Relaxed structures from a DFT study of interstitial He at the 90° Shockley partial in Si (Fd-3m)

They can include metastable forms and reference structures, such as a clean host or a free molecule. Learned potentials proposed many of the starting structures, and made any amorphous part.

The defect in the dipole's cell (HeSi576, charge -2), relaxed in r2SCAN:
577
Lattice="18.8602 -18.9094 0.0129 21.0645 18.9094 -0.0214 0 0 15.3992" pbc="T T T"
Si 19.64 -16.151 0.018
Si 21.828 -15.347 0.019
Si 15.066 -12.999 0.015
Si 21.735 -12.988 0.013
Si 17.287 -12.204 0.016
Si 23.919 -12.156 0.012
Si 10.546 -9.865 0.016
Si 17.252 -9.84 0.012
Si 23.89 -9.813 0.008
Si 19.475 -9.052 0.01
Si 19.5 -6.693 0.011
Si 26.113 -6.687 0.003
Si 8.261 -5.884 0.01
Si 15.058 -5.9 0.005
Si 21.723 -5.899 0.009
Si 28.328 -5.919 0.026
Si 28.373 -3.57 0.035
Si 15.159 -3.536 0.005
Si 21.82 -3.542 0.01
Si 3.679 -2.76 0.02
Si 17.423 -2.756 0.005
Si 24.05 -2.751 0.005
Si 17.734 -0.41 0.013
Si 1.083 0.395 0.03
Si 19.963 0.403 -0.005
Si 20.264 2.748 0.006
Si 34.014 2.702 0.015
Si 7.34 2.791 0.001
Si 13.747 2.89 0.016
Si 22.508 3.55 0.006
Si 29.317 3.462 0.041
Si 36.222 3.545 0.006
Si 15.959 3.599 0.006
Si 29.358 5.847 0.021
Si 16.017 5.935 0.01
Si 22.623 5.905 0.005
Si 31.606 6.646 -0.001
Si 18.229 6.704 0.004
Si 24.864 6.683 0.006
Si 24.896 9.048 0.004
Si 11.638 9.064 -0.008
Si 18.248 9.051 0.007
Si 13.845 9.825 0.027
Si 20.457 9.845 0
Si 27.13 9.831 0.014
Si 20.421 12.2 -0.002
Si 27.106 12.205 0.002
Si 16.018 12.934 -0.008
Si 22.63 12.991 -0.004
Si 22.535 15.35 -0.006
Si 18.102 16.129 -0.009
Si 3.349 -0.4 0.081
Si 7.63 0.428 0.072
Si 13.82 12.158 0.061
Si 30.595 -2.848 0.164
Si 13.35 0.606 0.262
Si 31.177 -0.612 0.672
Si 11.137 0.614 1.255
Si 33.362 -0.617 1.67
Si 11.718 -3.431 1.805
Si 10.58 2.867 1.759
Si 16.323 -16.149 1.943
Si 18.523 -15.346 1.945
Si 18.419 -12.989 1.938
Si 25.021 -12.956 1.922
Si 13.89 -12.257 1.938
Si 20.625 -12.196 1.936
Si 13.886 -9.866 1.929
Si 20.587 -9.84 1.932
Si 27.179 -9.814 1.908
Si 16.122 -9.065 1.938
Si 29.398 -9.091 1.928
Si 9.427 -9.042 1.943
Si 22.794 -9.037 1.934
Si 29.389 -6.77 1.936
Si 16.154 -6.691 1.94
Si 22.815 -6.686 1.933
Si 9.434 -6.641 1.93
Si 18.395 -5.907 1.937
Si 25.03 -5.901 1.928
Si 11.681 -5.828 1.869
Si 4.834 -3.536 1.949
Si 18.499 -3.546 1.94
Si 25.114 -3.549 1.929
Si 33.747 -2.909 1.935
Si 14.048 -2.705 1.909
Si 20.741 -2.747 1.933
Si 21.022 -0.398 1.919
Si 27.584 -0.419 1.881
Si 23.28 0.402 1.875
Si 37.71 0.4 1.917
Si 23.614 2.745 1.922
Si 4.075 2.76 1.934
Si 16.973 2.753 1.936
Si 32.722 3.384 1.927
Si 19.198 3.545 1.934
Si 25.9 3.501 1.92
Si 6.226 3.61 1.905
Si 12.715 3.727 1.921
Si 32.716 5.799 1.921
Si 19.303 5.898 1.93
Si 25.988 5.874 1.922
Si 12.734 6.035 1.931
Si 14.951 6.735 1.935
Si 21.526 6.697 1.929
Si 8.339 6.772 1.862
Si 28.265 9.031 1.94
Si 14.951 9.064 1.948
Si 21.558 9.055 1.928
Si 17.152 9.842 1.932
Si 23.782 9.845 1.927
Si 17.114 12.184 1.931
Si 23.756 12.209 1.925
Si 19.307 12.984 1.925
Si 25.98 13.007 1.927
Si 19.208 15.334 1.917
Si 21.394 16.139 1.917
Si 21.082 18.499 1.927
Si 31.585 -6.01 2.025
Si 27.332 -2.776 1.959
Si 7.058 -2.708 1.957
Si 14.533 -0.38 2.007
Si 4.479 0.413 2.001
Si 16.746 0.401 1.961
Si 30.37 2.648 2.025
Si 28.245 6.636 1.963
Si 31.566 -3.686 2.098
Si 6.793 -0.341 2.107
Si 29.806 0.331 2.322
Si 11.238 -0.346 3.462
Si 34.254 0.335 3.686
Si 9.469 3.685 3.693
Si 26.08 -9.062 3.84
Si 12.769 -9.034 3.846
Si 12.787 -6.637 3.824
Si 24.049 -2.751 3.849
Si 10.659 -2.651 3.753
Si 24.275 -0.398 3.825
Si 36.566 -0.42 3.788
Si 1.103 0.403 3.847
Si 26.493 0.378 3.777
Si 33.978 2.701 3.827
Si 13.691 2.779 3.827
Si 22.52 3.544 3.848
Si 36.204 3.529 3.835
Si 22.633 5.904 3.849
Si 9.447 6.01 3.764
Si 24.876 6.686 3.846
Si 24.913 9.06 3.847
Si 27.148 12.251 3.848
Si 22.62 12.982 3.847
Si 22.518 15.338 3.842
Si 18.104 16.141 3.841
Si 19.646 -16.147 3.869
Si 21.831 -15.341 3.87
Si 15.058 -13.014 3.858
Si 21.731 -12.99 3.862
Si 17.282 -12.215 3.86
Si 23.922 -12.19 3.857
Si 10.544 -9.873 3.863
Si 17.252 -9.851 3.858
Si 23.881 -9.846 3.855
Si 19.476 -9.059 3.857
Si 19.503 -6.7 3.856
Si 26.077 -6.733 3.852
Si 28.293 -6.031 3.856
Si 15.042 -5.874 3.863
Si 21.725 -5.899 3.856
Si 8.322 -5.806 3.864
Si 28.312 -3.722 3.865
Si 34.814 -3.619 3.887
Si 15.117 -3.5 3.87
Si 21.823 -3.545 3.853
Si 8.313 -3.391 3.854
Si 3.654 -2.769 3.865
Si 17.402 -2.744 3.866
Si 3.335 -0.408 3.871
Si 17.717 -0.399 3.924
Si 13.435 0.421 3.899
Si 19.977 0.399 3.878
Si 20.275 2.746 3.856
Si 26.98 2.703 3.876
Si 7.296 2.893 3.856
Si 15.908 3.551 3.857
Si 29.354 5.822 3.915
Si 15.995 5.903 3.859
Si 31.602 6.634 3.854
Si 18.212 6.684 3.853
Si 11.64 6.774 3.852
Si 18.238 9.034 3.853
Si 11.632 9.095 3.861
Si 13.852 9.815 3.881
Si 20.447 9.835 3.853
Si 27.149 9.861 3.856
Si 13.834 12.138 3.915
Si 20.412 12.19 3.85
Si 16.015 12.949 3.867
Si 30.45 -2.867 4.032
Si 29.314 3.424 3.977
Si 7.706 0.602 4.124
Si 29.893 -0.615 4.535
Si 9.911 0.606 5.123
Si 27.676 -0.604 5.525
Si 10.447 2.852 5.626
Si 11.709 -3.44 5.738
Si 33.405 -0.434 5.716
Si 37.697 0.392 5.706
Si 8.353 6.753 5.715
Si 21.103 18.507 5.744
Si 16.296 -16.157 5.786
Si 18.504 -15.357 5.791
Si 18.408 -12.998 5.789
Si 25.02 -12.942 5.796
Si 13.932 -12.211 5.783
Si 20.617 -12.206 5.788
Si 13.905 -9.836 5.77
Si 20.578 -9.85 5.785
Si 27.186 -9.823 5.761
Si 16.138 -9.052 5.78
Si 22.785 -9.053 5.78
Si 29.392 -9.06 5.796
Si 9.427 -9.049 5.789
Si 9.433 -6.65 5.785
Si 16.167 -6.687 5.777
Si 22.799 -6.706 5.782
Si 29.384 -6.736 5.805
Si 31.592 -5.999 5.848
Si 18.406 -5.906 5.78
Si 25.01 -5.932 5.777
Si 11.676 -5.836 5.762
Si 4.819 -3.553 5.78
Si 18.512 -3.55 5.779
Si 25.066 -3.596 5.78
Si 27.279 -2.887 5.771
Si 33.695 -2.798 5.787
Si 7.028 -2.711 5.77
Si 14.011 -2.699 5.818
Si 20.755 -2.747 5.78
Si 21.053 -0.401 5.792
Si 4.32 0.407 5.821
Si 16.585 0.407 5.846
Si 23.285 0.41 5.774
Si 16.962 2.746 5.784
Si 4.079 2.772 5.782
Si 23.601 2.755 5.78
Si 19.194 3.54 5.777
Si 25.869 3.532 5.781
Si 32.848 3.504 5.786
Si 6.236 3.632 5.8
Si 12.662 3.581 5.753
Si 12.702 5.928 5.762
Si 19.301 5.896 5.777
Si 25.975 5.895 5.78
Si 32.776 5.877 5.775
Si 14.916 6.693 5.785
Si 21.527 6.689 5.775
Si 28.227 6.666 5.81
Si 14.933 9.033 5.802
Si 21.558 9.047 5.774
Si 28.259 9.048 5.787
Si 17.143 9.811 5.779
Si 23.783 9.834 5.773
Si 17.117 12.153 5.777
Si 23.752 12.197 5.769
Si 19.303 12.983 5.773
Si 25.973 12.992 5.771
Si 19.212 15.34 5.769
Si 21.401 16.143 5.768
Si 31.566 -3.676 5.904
Si 6.529 -0.375 5.883
Si 14.267 -0.339 5.946
Si 30.623 2.678 5.89
Si 31.218 0.369 6.18
Si 9.815 -0.373 7.31
Si 26.756 0.339 7.542
Si 10.41 -2.682 7.595
Si 24.434 -0.404 7.642
Si 34.512 0.368 7.601
Si 9.465 3.677 7.586
Si 9.439 6.001 7.641
Si 19.64 -16.15 7.717
Si 21.828 -15.347 7.718
Si 15.065 -12.999 7.714
Si 21.735 -12.989 7.712
Si 17.286 -12.203 7.715
Si 23.919 -12.157 7.711
Si 10.545 -9.868 7.716
Si 17.252 -9.839 7.711
Si 23.89 -9.814 7.708
Si 12.777 -9.055 7.697
Si 19.476 -9.051 7.71
Si 26.097 -9.03 7.686
Si 12.807 -6.673 7.674
Si 19.502 -6.691 7.71
Si 26.112 -6.688 7.702
Si 8.261 -5.884 7.709
Si 15.058 -5.9 7.704
Si 21.727 -5.896 7.708
Si 28.326 -5.922 7.726
Si 28.367 -3.575 7.735
Si 34.8 -3.636 7.689
Si 8.188 -3.51 7.698
Si 15.159 -3.537 7.704
Si 21.827 -3.538 7.709
Si 3.68 -2.759 7.72
Si 17.423 -2.756 7.704
Si 24.06 -2.744 7.702
Si 17.735 -0.41 7.711
Si 36.722 -0.414 7.663
Si 1.085 0.396 7.728
Si 19.965 0.403 7.692
Si 20.267 2.748 7.705
Si 27.018 2.698 7.669
Si 34.01 2.704 7.713
Si 7.34 2.792 7.701
Si 13.746 2.89 7.716
Si 29.323 3.435 7.748
Si 22.513 3.549 7.705
Si 36.22 3.546 7.703
Si 15.957 3.6 7.705
Si 29.358 5.831 7.723
Si 16.016 5.936 7.709
Si 22.624 5.904 7.704
Si 31.603 6.643 7.699
Si 11.644 6.741 7.683
Si 18.229 6.705 7.703
Si 24.865 6.682 7.707
Si 24.897 9.047 7.703
Si 11.637 9.065 7.692
Si 18.248 9.051 7.706
Si 13.844 9.826 7.728
Si 20.456 9.845 7.699
Si 27.131 9.829 7.714
Si 20.421 12.2 7.697
Si 27.106 12.204 7.701
Si 16.015 12.938 7.692
Si 22.63 12.992 7.695
Si 22.536 15.351 7.693
Si 18.098 16.13 7.691
Si 3.35 -0.399 7.78
Si 7.63 0.428 7.771
Si 13.818 12.16 7.763
Si 30.585 -2.85 7.865
Si 13.348 0.607 7.961
Si 31.123 -0.606 8.372
Si 11.136 0.615 8.955
Si 33.335 -0.606 9.361
Si 11.718 -3.431 9.505
Si 10.579 2.867 9.459
Si 16.323 -16.148 9.64
Si 18.523 -15.345 9.643
Si 18.419 -12.988 9.637
Si 25.021 -12.956 9.622
Si 13.89 -12.256 9.637
Si 20.625 -12.195 9.636
Si 13.886 -9.865 9.629
Si 20.588 -9.839 9.632
Si 27.178 -9.813 9.608
Si 16.122 -9.064 9.637
Si 29.398 -9.09 9.628
Si 9.427 -9.042 9.642
Si 22.795 -9.036 9.634
Si 29.389 -6.769 9.636
Si 16.155 -6.69 9.639
Si 22.816 -6.685 9.632
Si 9.434 -6.641 9.63
Si 18.397 -5.906 9.636
Si 25.031 -5.899 9.628
Si 11.681 -5.828 9.569
Si 4.835 -3.536 9.648
Si 18.5 -3.545 9.639
Si 25.115 -3.547 9.63
Si 33.738 -2.897 9.632
Si 14.048 -2.705 9.607
Si 20.744 -2.745 9.63
Si 21.032 -0.396 9.611
Si 27.592 -0.42 9.588
Si 23.295 0.4 9.563
Si 37.713 0.401 9.61
Si 23.621 2.744 9.62
Si 4.075 2.761 9.633
Si 16.973 2.753 9.634
Si 32.724 3.384 9.629
Si 19.198 3.545 9.631
Si 25.91 3.497 9.618
Si 6.226 3.61 9.605
Si 12.714 3.728 9.621
Si 32.716 5.799 9.62
Si 19.302 5.898 9.629
Si 25.989 5.871 9.622
Si 12.734 6.036 9.631
Si 14.95 6.736 9.635
Si 21.525 6.697 9.627
Si 8.339 6.773 9.562
Si 28.266 9.028 9.638
Si 14.951 9.064 9.647
Si 21.558 9.055 9.627
Si 17.152 9.842 9.63
Si 23.782 9.846 9.625
Si 17.114 12.185 9.628
Si 23.757 12.21 9.624
Si 19.307 12.984 9.623
Si 25.98 13.007 9.626
Si 19.209 15.334 9.615
Si 21.395 16.14 9.615
Si 21.084 18.499 9.624
Si 31.583 -6.004 9.727
Si 27.334 -2.777 9.661
Si 7.059 -2.707 9.656
Si 14.532 -0.38 9.705
Si 4.48 0.413 9.7
Si 16.745 0.401 9.658
Si 30.374 2.646 9.733
Si 28.246 6.632 9.661
Si 31.559 -3.678 9.802
Si 6.793 -0.34 9.807
Si 29.791 0.342 10.036
Si 11.238 -0.346 11.162
Si 34.264 0.336 11.369
Si 9.469 3.686 11.393
Si 26.08 -9.06 11.54
Si 12.77 -9.033 11.545
Si 12.787 -6.637 11.523
Si 24.047 -2.75 11.55
Si 10.659 -2.651 11.452
Si 24.267 -0.397 11.524
Si 36.573 -0.42 11.48
Si 1.104 0.403 11.545
Si 26.481 0.381 11.472
Si 33.986 2.702 11.524
Si 13.691 2.779 11.526
Si 22.519 3.545 11.543
Si 36.209 3.53 11.534
Si 22.632 5.905 11.547
Si 9.447 6.011 11.464
Si 24.874 6.689 11.543
Si 24.912 9.062 11.545
Si 20.413 12.19 11.549
Si 27.148 12.252 11.546
Si 22.62 12.982 11.546
Si 22.518 15.339 11.541
Si 18.106 16.141 11.538
Si 19.646 -16.147 11.568
Si 21.831 -15.341 11.57
Si 15.059 -13.013 11.557
Si 21.731 -12.99 11.561
Si 17.282 -12.215 11.56
Si 23.922 -12.189 11.557
Si 10.545 -9.872 11.562
Si 17.253 -9.85 11.557
Si 23.881 -9.845 11.555
Si 19.476 -9.059 11.556
Si 19.503 -6.7 11.556
Si 26.077 -6.731 11.552
Si 28.294 -6.03 11.557
Si 15.043 -5.874 11.562
Si 21.725 -5.899 11.555
Si 8.322 -5.805 11.563
Si 28.313 -3.722 11.567
Si 34.815 -3.618 11.578
Si 15.117 -3.5 11.568
Si 21.822 -3.545 11.552
Si 8.313 -3.391 11.554
Si 3.655 -2.768 11.564
Si 17.402 -2.744 11.564
Si 3.336 -0.407 11.57
Si 17.717 -0.399 11.619
Si 13.435 0.421 11.598
Si 19.977 0.399 11.569
Si 20.275 2.746 11.553
Si 26.982 2.705 11.581
Si 7.296 2.894 11.556
Si 15.908 3.55 11.556
Si 29.354 5.825 11.615
Si 15.996 5.902 11.558
Si 31.603 6.636 11.553
Si 18.212 6.684 11.552
Si 11.64 6.775 11.552
Si 18.238 9.034 11.551
Si 11.632 9.096 11.56
Si 13.852 9.816 11.58
Si 20.447 9.835 11.552
Si 27.149 9.862 11.554
Si 13.834 12.14 11.613
Si 16.016 12.95 11.563
Si 30.447 -2.855 11.738
Si 29.32 3.427 11.682
Si 7.705 0.603 11.823
Si 29.883 -0.603 12.258
Si 9.91 0.606 12.823
Si 27.635 -0.61 13.228
Si 10.447 2.852 13.325
Si 11.71 -3.439 13.437
Si 33.442 -0.444 13.4
Si 37.7 0.393 13.403
Si 8.353 6.754 13.414
Si 21.104 18.507 13.442
Si 16.298 -16.158 13.486
Si 18.506 -15.357 13.492
Si 18.408 -12.998 13.488
Si 25.019 -12.941 13.495
Si 13.935 -12.208 13.483
Si 20.617 -12.206 13.487
Si 13.907 -9.834 13.469
Si 20.577 -9.85 13.485
Si 27.186 -9.822 13.46
Si 16.139 -9.051 13.48
Si 22.784 -9.054 13.479
Si 29.392 -9.059 13.496
Si 9.427 -9.047 13.488
Si 16.167 -6.686 13.477
Si 22.797 -6.707 13.482
Si 29.386 -6.735 13.505
Si 9.434 -6.649 13.485
Si 31.594 -5.998 13.547
Si 18.405 -5.906 13.48
Si 25.008 -5.934 13.478
Si 11.676 -5.835 13.462
Si 4.819 -3.553 13.48
Si 18.51 -3.55 13.478
Si 25.06 -3.598 13.482
Si 27.273 -2.894 13.472
Si 33.705 -2.806 13.483
Si 7.028 -2.71 13.47
Si 14.012 -2.699 13.517
Si 20.752 -2.748 13.478
Si 21.041 -0.402 13.487
Si 4.319 0.407 13.521
Si 16.586 0.407 13.544
Si 23.267 0.412 13.469
Si 16.962 2.746 13.483
Si 4.079 2.773 13.482
Si 23.593 2.756 13.479
Si 19.194 3.539 13.475
Si 25.858 3.539 13.476
Si 32.863 3.51 13.484
Si 6.235 3.632 13.5
Si 12.662 3.581 13.453
Si 12.703 5.928 13.462
Si 19.301 5.896 13.476
Si 25.972 5.9 13.477
Si 32.78 5.883 13.474
Si 14.917 6.692 13.484
Si 21.527 6.689 13.474
Si 28.224 6.673 13.506
Si 14.934 9.033 13.501
Si 21.558 9.047 13.474
Si 28.258 9.053 13.485
Si 17.144 9.811 13.478
Si 23.783 9.834 13.472
Si 17.118 12.152 13.474
Si 23.752 12.198 13.469
Si 19.304 12.982 13.472
Si 25.973 12.992 13.47
Si 19.213 15.34 13.466
Si 21.402 16.143 13.467
Si 31.571 -3.675 13.601
Si 6.528 -0.375 13.583
Si 14.268 -0.339 13.644
Si 30.646 2.687 13.588
Si 31.279 0.367 13.863
Si 9.815 -0.373 15.009
He 29.117 0.863 15.132
Si 26.679 0.331 15.246
Si 10.411 -2.682 15.295
Si 24.387 -0.409 15.348
Si 34.524 0.366 15.3
Si 9.465 3.677 15.286
Si 9.439 6 15.341
Si 12.778 -9.054 15.396
Si 26.098 -9.029 15.386
Si 12.808 -6.672 15.374
Si 34.806 -3.642 15.387
Si 8.188 -3.51 15.397
Si 36.731 -0.414 15.362
Si 26.994 2.705 15.366
Si 11.644 6.741 15.382
